ZnGa2SnN4 (I-42m), V(N) defect
functional: the study of a defect in DD-RSH-CAM (on r2SCAN's structures)
distance of the deepest anion-vacancy transition level from the closest band edge in DD-RSH-CAM: 0.34 eV

InAlN2 (Pna21), N vacancy
functional: the study of a defect in DD-RSH-CAM (with r2SCAN+rVV10's lattice and size correction)
distance of the deepest anion-vacancy transition level from the closest band edge in DD-RSH-CAM: 0.92 eV